Calculated properties

compound; space group; system; theory; remark; result
niobium carbide; Fm-3m; fluorine interstitial (F_i), F pushes one C aside and takes its lattice position, HF/H2 atmosphere at 1 bar of each gas, barring compound formation; r²SCAN+rVV10 on rescaled r²SCAN geometries; "not checked against measurements; the defect's cell may have distorted, which slightly raises its energy"; "log₁₀ ceq (dissolved F atoms per host atom, T = 100 °C) -57.5; log₁₀ ceq (dissolved F atoms per host atom, T = 400 °C) -33.3; log₁₀ ceq (dissolved F atoms per host atom, T = 800 °C) -21.9"
α-cristobalite SiO2(101) slab with a surface concentration of 4.9 F atoms per nm²; -; ligand transfer F* + PCl3 → Cl* + PFCl2, which hands Cl to a top Si atom (originally bonded to 3 O and 1 F), cell area 1.63 nm²; rev-vdW-DF2//r²SCAN+rVV10; r2SCAN+rVV10 missed its lab check on barriers; "Ea from the adsorbed state 2.01 eV; apparent activation barrier relative to the separated reactants 1.73 eV; reverse activation energy from the adsorbed products 1.68 eV; overall barrier including desorption (largest rise from any state to a later one) 2.01 eV"
formation of SiH2Cl* and H* from SiH3Cl* on the Co/Si-terminated CoSi(100) slab with Cl preadsorbed at an areal density of 8.5 nm⁻²; -; A = 1.17 nm²; optB88-vdW//rev-vdW-DF2; "not checked against measurements; the surface itself rearranges; an adsorbed state may be short-lived; the layer rearranges into a higher form than its reference, and a lower one may exist"; ΔEr (each adsorbed species calculated separately) 0.79 eV
a 6-atom Pt cluster on β-Si3N4(10-10) with 4.5 NH2 and 4.5 NH per nm²; -; lowest form found, unreacted with the surface; HSE06+D3(BJ)//r²SCAN+rVV10; "the same calculation in r2SCAN+rVV10 missed its lab check; a lower flat form between the capping groups may have been missed; rests on an intact structure that is metastable against reacting with the surface; the flat form isn't level"; "cohesive energy per atom of the adsorbed cluster, including its bonding to the surface, vs. free atoms (positive = bound) 3.97 eV; dissociation energy into adsorbed 4-atom and 2-atom clusters 2.76 eV"
gaseous BCl3(py); -; name: trichloro(pyridine)boron; binary-encounter-Bethe (BEB) theory on G0W0 levels//ωB97X-D3(BJ); not checked against measurements; "total ionisation cross section σ_ion for 100 eV electrons 24.3 Å²; total ionisation cross section σ_ion for 200 eV electrons 19.0 Å²; total ionisation cross section σ_ion for 500 eV electrons 11.0 Å²; total ionisation cross section σ_ion for 1000 eV electrons 6.63 Å²"
tungsten; Pm-3n; solute Zn atoms; RPBE on r²SCAN geometries; the same calculation in r2SCAN missed its lab check on differences between solutes; equilibrium Ea for diffusion via vacancies, from the ground-state site 6.10 eV
amorphous In-Zn oxide (In:Zn = 1:1); -; "In atom (bonded to 5 O; 2.74 Å from the defect) at interstitial H (charge +1; as a hydroxyl; nearest metals Zn at 2.5 Å, Zn at 2.5 Å, In at 2.7 Å, In at 3.0 Å and In at 3.0 Å)"; r²SCAN; "such values missed their lab check, which had only other elements; a learned potential made the glass"; "indium-115 quadrupolar coupling C_Q 261 MHz; ηQ 0.53"
alpha-Al2O3; R-3c; Hf on Al's site next to Zr on Al's site, charge +1, spin 1/2, about C3 symmetry, nucleus: Zr with 6 O at 2.02 to 2.18 Å, part of the defect and with the most spin; PBEsol on HSE06 geometries; "hardly checked against measurements for such a metal; the orbital term is left out, and may be large; the isotropic part lacks core polarization"; anisotropic component (A∥ − A_iso)/2 of the ⁹¹Zr hyperfine tensor -13.0 MHz
H-transfer step from adsorbed AlHCl2 to the Co(0001) surface, AlHCl2* → AlCl2* + H*; -; -; harmonic transition-state theory on r²SCAN+rVV10//rev-vdW-DF2; "the same calculation in rev-vdW-DF2 missed its lab check on barriers; no saddle, as the path falls straight to the products"; "base-10 logarithm of the per-site reverse rate constant in s⁻¹ at 300 °C and unit coverages 7.6; log10 of the reaction probability per gas-surface collision at 300 °C 0.0"
cubic zinc-blende ZnO with 4.17% of the cations substituted by Na and 4.17% by In; -; zero stress, one Zn44Na2In2O48 special quasirandom structure (SQS); r²SCAN; not checked against measurements; E − Ewz 30.4 meV per formula unit
aqueous [WOF3(OH)2]²⁻; -; octahedral, doublet; ωB97M-V/SMD//B3LYP-D4 with no outer waters; -; "minimum W–F Wiberg bond order 0.41; maximum W–F Wiberg bond index 0.47; Wiberg bond index between tungsten and the oxo oxygen 1.63; Wiberg bond index (WBI) between W and the hydroxo ligand 0.66"
monoclinic ZrO2; P21/c; Ga on Zr's site next to La on Zr's site, charge -1, spin 1/2, about C1 symmetry, nucleus: O with 1 Ga at 1.93 Å, 1 O at 2.12 Å, 1 Zr at 2.13 Å and 1 La at 2.48 Å, 2.12 Å from the atom with the most spin; r²SCAN on HSE06 geometries; "this charge is never the stable one; the sign means little, as η is near 1"; ¹⁷O NQCC 6.41 MHz
interstitial O in a non-crystalline In-Ga-Zn mixed oxide (In:Ga:Zn = 4:1:1 by moles of metal); -; at a site where it rests at charge 0 as a peroxide ion, with O bonded to In at 2.32 Å, In at 2.35 Å, Zn at 2.49 Å, and O bonded to In at 2.24 Å, In at 2.27 Å, In at 2.62 Å; HSE06 (relaxed in HSE06); "a learned potential made the glass; not checked against measurements, and a related check on crystals missed; one site in one model; includes a lasting rearrangement of the glass"; "(1−/2−) thermodynamic transition level below the conduction band edge 1.21 eV; (1−/2−) thermodynamic transition level above the valence band edge 1.13 eV"
reaction Ru(C6H6)(tmm)* → Ru(C6H6)* + tmm* on Ru(0001) precovered with 7.5 NH per nm²; -; 1.59 nm² cell, tmm: trimethylenemethane; rev-vdW-DF2; "this method missed its lab check on clean surfaces' barriers; the layer has a lower arrangement that the search missed; the barrier may be too high, as the path starts above the reactants' lowest state; the clean surface's value is doubtful; it binds differently on the clean surface"; ΔΔE_TS (covered − clean, each vs. gas phase) 1.16 eV
initially unpassivated silver (111) surface with oxygen adsorbed to an areal density of 27.8 atoms/nm²; -; cell area 0.86 nm²; r²SCAN+rVV10; "a rebuilt layer, which a real surface needn't reach; from a provisional projection; the slab may be too thin"; "avg. O-Ag ICOHP (added O bonded to 4 Ag, ≥1 of them over 0.6 Å above it) -1.92 eV; mean ICOBI bond order of O–Ag bonds for an added O atom bound to 4 Ag with at least one of them over 0.6 Å higher than itself 0.29"
protonolysis reaction InF3 + (CH3)2NNH2 → In(CH3N(CH3)NH)F2 + HF in the gas phase; -; -; ωB97M-V//ωB97X-D3(BJ); -; "ΔH of reaction at 298 K 14.3 kJ mol⁻¹; reaction Gibbs energy ΔrG at 100 °C and 1 bar 22.2 kJ mol⁻¹; reaction Gibbs energy ΔrG at 200 °C and 1 bar 25.0 kJ mol⁻¹; reaction Gibbs energy ΔrG at 300 °C and 1 bar 27.7 kJ mol⁻¹; reaction Gibbs energy ΔrG at 400 °C and 1 bar 30.4 kJ mol⁻¹"
Nb7B4C4; Immm; r²SCAN geometry, a < b < c setting; r²SCAN; -; average Fermi velocity 5.92 ×10⁵ m/s
clean Si(001)-2×1 terminated by a monolayer of As; -; reaction Pb (adatom) + As (top layer) → Pb (top layer) + As (adatom) (incorporation of an adatom), surface supercell of 2.36 nm²; HSE06-D3(BJ)//r²SCAN+rVV10; not checked against measurements; incorporation energy (negative if favourable) 1.18 eV
Ti2AlC (titanium aluminum carbide); P6_3/mmc; gallium diffusing by the vacancy mechanism, substitutional on the Al site, paired with V_Al; RPBE on r²SCAN geometries; the same calculation in r2SCAN missed its lab check; diffusion activation energy at constant vacancy concentration 0.75 eV
amorphous mixed oxide of indium, gallium and zinc in the atomic proportions 2:1:2; -; "O atom (bonded to 2 Ga and 2 Zn; 3.10 Å from the defect) at an O vacancy (charge 0; the missing O was bonded to 2 In and 1 Zn; nearest metals In at 1.7 Å, In at 1.9 Å, Zn at 2.0 Å, Zn at 2.9 Å and Ga at 3.6 Å)"; r²SCAN; "not checked against measurements; a learned potential made the glass; with the core hole its sign may differ"; "initial-state oxygen 1s core-electron binding energy minus its mean value in the film without defects 0.54 eV; initial-state chemical shift of the O 1s XPS binding energy from the same atom's defect-free value 0.07 eV"
AlN(10-10), with one F on each top Al and one H on each top N; -; band of the antisymmetric Al-N stretch of NH bonded to three Al (7 modes per cell), 0.9 nm² cell; GGA-PBEsol; "not checked against measurements; rough, from few k-points"; sum of the two in-plane components of the infrared intensity per cell 2000 km/mol
vitreous Hf2Si2O5N2; -; one H2 molecule, at one cell's bottleneck, in a ring of 3 Hf, 4 Si, 3 N and 4 O atoms, centred 1.86 Å from the nearest atom of the undisturbed glass, closest contact H to O 2.13 Å; transition-state theory on r²SCAN+rVV10; "not checked against measurements; a learned potential made the glass; uncertain by an order of magnitude or more; a real film may be far more permeable"; "log10(P in mol/m/s/Pa) for the given cell, dilute-gas regime, 25 °C -27.7; log10(P in mol/m/s/Pa) for the given cell, dilute-gas regime, 200 °C -22.4; log10(P in mol/m/s/Pa) for the given cell, dilute-gas regime, 400 °C -19.6; log10(P in mol/m/s/Pa) for the given cell, dilute-gas regime, 900 °C -16.7"
trichromium silicide; Pm-3n; random substitution of chromium by silicon, starting from ferromagnetic order, with defects on 8% of chromium positions, or 6.2 out of 100 sites in the crystal; GGA-PBEsol; -; DOS at EF 0.73 states/(eV atom)
Ni(CH2CHCH) on (010)-oriented NiSi with a mixed Ni/Si terminating layer (crystal axes chosen so that b < a < c); -; -; rev-vdW-DF2; -; "net Bader charge of the adsorbate -1.48 e; ΔΦ (after minus before adsorption) at one adsorbate per 1.16 nm² -0.40 eV; highest-frequency harmonic mode of the adsorbate 3033 1/cm"